Calculated properties

| crystal | space group | method | result |
|---|---|---|---|
| Ce2PbAt2 | P-3m1 | r²SCAN+rVV10 | density 7.34 g/cm³; formation energy with spin-orbit coupling -1.035 eV/atom |
| rhombohedral Y3Co7Ni2 | R-3m, rhombohedral | r2SCAN | density 7.61 g/cm³ |
| rhombohedral Sr13Y6F43 | R3, rhombohedral | r2SCAN | density 4.69 g/cm³ |
| orthorhombic YWO4 | Cmmm, orthorhombic | r²SCAN+U | density 7.13 g/cm³ |